According to r²SCAN+rVV10 on rev-vdW-DF2 geometries, an ordered monolayer of the carboxylic acid C13H26O2 (R-COOH → RCOO* + ½ H2, R = dodecyl) on bare Ta(110) (remark: not checked against measurements; a small difference, which magnifies errors; at one density or more, a carboxylate has bent over, and binds through its carbon too) has a reaction energy per additional molecule as coverage goes from 3.72 to 4.35 nm⁻² (negative if favourable) of -3.5 eV and a reaction energy per additional molecule as coverage goes from 4.35 to 5.21 nm⁻² (negative if favourable) of -3.2 eV.
According to BEEF-vdW on rev-vdW-DF2 geometries, an ordered monolayer of the amine C12H27N (R-NH2 → RNH2*, R = dodecyl) on clean rutile SnO₂ (110) surface (remark: not checked against measurements; sensitive to the slab's thickness; a small difference, which magnifies errors; at one density or more, not every molecule is bonded to the surface) has a reaction energy per additional molecule as coverage goes from 3.11 to 4.66 nm⁻² (negative if favourable) of -1.0 eV.